## magnesia, v(O)-N(O) complex, charge +2, spin 1/2, about C2 symmetry, nucleus: Mg with 5 O at 2.03 to 2.11 Å and 1 N at 2.19 Å, 2.19 Å from the atom with the most spin, mean of 2 alike
PBEsol on HSE06 geometries results
quadrupole coupling eQVzz/h of ²⁵Mg: 1.50 MHz
net spin on the atom (in its Voronoi cell): 0.031 electrons